Calculated properties

crystal	case	functional	remark	transition-state destabilization relative to the clean surface, both energies referenced to the gas (positive = less stable) [eV]
MoO₂Br₂* → MoO₂Br* + Br* on Mo(321) precovered with 7.2 CO/nm²	supercell area of 1.11 nm²	RPBE//rev-vdW-DF2	the saddle has no imaginary mode on a rigid slab; the layer rearranges into a higher form than its reference, and a lower one may exist; the clean surface's value is doubtful	2.51
reaction Rh(EtCp)(cod)* → Rh(cyclo[CCH2CH2CHCHCH2CH2CH])(EtCp)* + H* on Rh(211) precovered with 7.9 NH per nm²	1.78 nm² cell, cod: 1,5-cyclooctadiene	RPBE//rev-vdW-DF2	it binds differently on the clean surface	0.75